compound & space group & system & method & remark & result \\
\hline
Ru (ruthenium) & - & (111) surface slab, ≈13-Å-thick layer & PBEsol & - & density of states N(E) averaged over approximately E$_{F}$ ± 0.2 eV 1.219 states/eV per atom \\
Bi2InSbTe6 & Cm & sheet, 1 layer & PBE+D3(BJ) & doubtful & IP 5.0 eV \\
MoSiC2 & P3m1 & B substituting for C (site 4 of 6), 1 in 24 & PET-MAD-S 1.6 (machine-learned potential) & - & substitutional energy 0.7 eV \\
Co$_{3}$Ni$_{2}$Si$_{10}$ & No. 12 & - & LDA & - & density of states N(E) averaged over approximately E$_{F}$ ± 0.4 eV 0.226 states/eV per atom \\